First-principles data

Calculations on copper at the hafnium position (Cu_Hf) in monoclinic hafnium dioxide (spin state with total moment 2 μB for defect charge -1 and 1 μB for defect charge -2, metastable form of the defect at charge -2) with r²SCAN (remark: the spin is unsure; such energies were too low in their lab check) yield a vertical transition energy for radiative electron capture, initial charge state -1 of 2.18 eV and an E_abs for electron photoemission to the conduction band from q = -2 (vertical) of 3.84 eV.